| formula | symmetry | method | remark | energy of formation [eV per atom] |
|---|---|---|---|---|
| Si2GeC | P-4m2 | SevenNet-0 (machine-learned potential) | doubtful: it relaxed to a cell whose proportions differ from the given one's by over 8% | 0.16 |
| GeC₃O₈ | C2, no. 5 | DFT (LDA) | doubtful: it includes the strain energy of another functional's geometry | -1.36 |
| GaInSeTe | Fmmm, no. 69 | PET-MAD-S 1.6 (machine-learned potential) | - | -0.47 |
| ordered Mg₀.₅Zn₀.₅O | P3m1, no. 156 | r2SCAN+D3(BJ) | - | -2.32 |